DFT results

At the r2SCAN+rVV10 level, chalcopyrite As2BeGe shows a Wulff shape elongation of 1.02, a flatness of the equilibrium crystal shape of 1, a Wulff area ratio A_{hkl}/A_total for the dominant form of 27 %, an area-weighted mean surface energy from the Wulff construction of 1.13 J/m², an E_f of a 5 nm nanoparticle of -0.072 eV per atom and a sphericity Ψ of the equilibrium particle shape of 0.96.